DFT results

the gas-phase reaction cyclo[CH2CH2CH2CH2CH2CH2CH2CH2] → cyclo[CH2CH2CH2CH2CH2CH2CHCH] + H2 by PBE0-D3(BJ) (remark: not checked against measurements) => reaction enthalpy at 298 K 130.4 kJ mol⁻¹, ΔS_reaction (T = 298 K, P = 1 bar) 133 J/(mol K)
gas-phase ion-pair formation e⁻ + SiEt2Cl → SiEtCl⁻ + C2H5⁺ + e⁻ by ωB97M-V//ωB97X-D3(BJ) (remark: not checked against measurements) => thermodynamic energy threshold E_thr at 0 K 9.32 eV
gas-phase proton-transfer reaction SiF4 + HI → SiF3I + HF by ωB97X-D3(BJ) => entropy of activation at 298 K with respect to the free reactants (singlet channel, 1 bar standard state) -122.6 J/(mol K), vibrational zero-point component of Δ‡H on the singlet PES referenced to the separated reactants 1.6 kJ mol⁻¹
the reaction SiO* → O* + Si* on Mo(110) precovered with 16.9 Si per nm², 1.12 nm² cell by rev-vdW-DF2 (remark: this method missed its lab check on clean surfaces' barriers; the surface itself rearranges; the layer rearranges into a higher form than its reference, and a lower one may exist; the barrier may be too high, as the path starts above the reactants' lowest state) => activation energy of the reverse reaction from the separately adsorbed products 0.80 eV
amorphous Al2O3 with 7.2 OH per nm², reaction O-H* + Mo(PhEt)2 → O-Mo(PhEt)(PhEt·H)* (Mo(PhEt)2 = bis(ethylbenzene)molybdenum) at a full inhibitor layer of acetic acid (bound by AcOH + OH* → C2H3O2* + H2O; 5.4 per nm²), 1.11 nm² cell by r2SCAN+rVV10 (remark: not checked against measurements; an unconfirmed saddle; one patch of a glass that a learned potential made; the reference layer relaxed to a lower form; the slab has a lower form) => transition-state energy relative to the separated reactants 4.03 eV, activation energy E_a referenced to the adsorbed state 4.83 eV, change in transition-state energy due to the inhibitor (inhibited − uninhibited, most favorable site on each) 3.76 eV
gas-phase reaction SiH2I2 + NH3 → SiHI2(NH2) + H2 by transition-state theory on PBE0-D3(BJ) (remark: not checked against measurements; the barrier from the reactants' complex may be much higher) => common logarithm of the pseudo-unimolecular rate constant in s⁻¹ at 200 °C with the co-reactant at 100 Pa -11.6, common logarithm of the pseudo-unimolecular rate constant in s⁻¹ at 300 °C with the co-reactant at 100 Pa -9.1, common logarithm of the pseudo-unimolecular rate constant in s⁻¹ at 400 °C with the co-reactant at 100 Pa -7.3
the reaction AlH3F* + WOF3* → WHOF3* + AlH2F* on W(110) by rev-vdW-DF2 (remark: the saddle is only one stage's, and another may be higher; DFT didn't follow the whole path) => length of the breaking Al-H bond in the transition state 2.91 angstrom, forming H-W bond distance at the TS 1.93 angstrom, ν_imag of the transition state (magnitude, slab frozen) 488 cm-1, Bader charge on the adsorbate in the transition state (net) -1.66 e, ZPE correction to E_a,fwd -0.04 eV
hydrogenated amorphous Si network (H12Si108) in which 10% of the atoms are H, reaction Si-Si + HF → Si-F + H-Si of one molecule with one Si-Si bond, scission of a representative 2.37 Å Si–Si bond, attacked end attached to 4 Si, leaving end to 4 Si at 90°, 96° and 116° relative to the scissile bond by r2SCAN on r2SCAN+rVV10 geometries (remark: barely checked against measurements; a learned potential made the glass; some cells of the glass have a lower form; probably about 0.2 eV too low, to judge by coupled cluster on molecules; the highest of 2 saddles) => ΔE‡ (relative to the separated gas molecule and glass) 1.45 eV
α-quartz silicon(IV) oxide (P3221, No. 154), Sn–vacancy complex (Sn_Si–V_O), total magnetic moment 1 μB for q = -1 and 0 μB for q = -2 by r2SCAN + one-dimensional multiphonon theory with HSE06 coupling (remark: the same atoms are lower as another defect; the repulsion is overstated; such values missed their lab check badly, and real capture can be far faster) => direct MPE electron capture cross section at 300 K (initial charge -1) 3.3e-22 cm²
amorphous form of Ga2O3, O atom (neighbours Ga at 1.85 Å (which has 3 O), Ga at 1.89 Å (5 O), Ga at 1.99 Å (5 O); 5.03 Å from the defect) at an O vacancy holding two H (charge +1; as one H on metal and a hydroxyl; the missing O was bonded to 3 Ga; nearest metals Ga at 2.0 Å, Ga at 2.2 Å, Ga at 2.6 Å, Ga at 2.7 Å and Ga at 2.9 Å) by DFT (r2SCAN) (remark: not checked against measurements; a learned potential made the glass; this form is never the stable one in HSE06) => ¹⁷O isotropic hyperfine coupling constant -66.5 MHz, ¹⁷O hyperfine principal value (smallest in magnitude) -56.2 MHz, principal ¹⁷O hyperfine coupling constant of intermediate magnitude -57.2 MHz, principal value of A(¹⁷O) with the largest magnitude -86.2 MHz
amorphous form of In2O3, O atom (neighbours In at 2.10 Å (which has 5 O), In at 2.10 Å (5 O), In at 2.10 Å (5 O); 3.16 Å from the defect) at an O vacancy (charge +2; the missing O was bonded to 3 In; nearest metals In at 2.1 Å, In at 2.1 Å, In at 2.3 Å, In at 3.5 Å and In at 3.6 Å), broadening = 1 eV, energy calibrated to expt. ZnO peak by LAK with a full core hole on r2SCAN geometries (remark: not checked against measurements; a learned potential made the glass; includes a lasting rearrangement of the glass) => O K-edge XANES peak height (absolute cross section, peak 1 of 3) 1.26 Mb, O K-edge XANES peak height (absolute cross section, 2nd of 3 peaks) 0.61 Mb, maximum cross-section of the 3rd of 3 peaks in the O K-edge absorption spectrum 0.37 Mb
silicon-rich hydrogenated amorphous silicon nitride (SiN:H) with 13% H (modelled as Si52N56H16), reaction Si-N + H2 → Si-H + H-N of one molecule with one Si-N bond, at one 1.75 Å bond picked as typical, with the attacked Si bonded to 4 N, and the leaving N to 3 Si at angles of 125° and 127° to the bond by r2SCAN+rVV10 (remark: barely checked against measurements; the glass is a bond-switching model; other bonds change too; probably about 0.2 eV too low, to judge by coupled cluster on molecules; the highest of 2 saddles; a higher saddle may lie on the way) => ΔE‡ (relative to the separated gas molecule and glass) 2.62 eV, ΔE‡ relative to the molecule's lowest minimum beside the bond 2.77 eV
the gas-phase reaction SiH3(NMe2) + NH3 → SiH3(NH2) + HNMe2 by transition-state theory on r2SCAN-D4//PBE0-D3(BJ) (remark: not checked against measurements; the barrier from the reactants' complex may be much higher) => common logarithm of the pseudo-unimolecular rate constant in s⁻¹ at 200 °C with the co-reactant at 100 Pa -8.7, common logarithm of the pseudo-unimolecular rate constant in s⁻¹ at 300 °C with the co-reactant at 100 Pa -6.8, common logarithm of the pseudo-unimolecular rate constant in s⁻¹ at 400 °C with the co-reactant at 100 Pa -5.5
cubic Ge (germanium) (Fd-3m, No. 227), Ar in an interstitial site at the intrinsic (111) stacking fault, net charge 0 e by r2SCAN (VASP) => QTAIM charge of Ar at the energetically most favorable site in the fault -0.2 e, closest argon–germanium contact at the energetically preferred site inside the fault 2.781 angstrom, QTAIM charge of Ar at a site remote from the fault -0.2 e, distance from Ar to its nearest Ge neighbor in the bulk-like region far from the fault 2.660 angstrom, V_rel (far from the fault) 29.8 Å^3
hexagonal Al5W (P6322, No. 182), J ∥ [-12-10] on (10-11), single crystal, Fuchs-Sondheimer-type diffuse surfaces with p = 0 by r2SCAN + a Boltzmann size-effect model (remark: not checked against measurements; its bulk resistivity comes from a calculation that missed its lab check) => 295 K resistivity of a 5 nm-thick film 26.7 μΩ-cm, 295 K resistivity of a 10 nm-thick film 19.1 μΩ-cm, 295 K resistivity of a 20 nm-thick film 14.8 μΩ-cm
reaction AlCpCl* → Al(Cp)* + Cl* on Al-terminated RuAl(100) by optB88-vdW//rev-vdW-DF2 (remark: this method puts whole depositions too far uphill) => ΔE of reaction with adsorbates at infinite separation 0.32 eV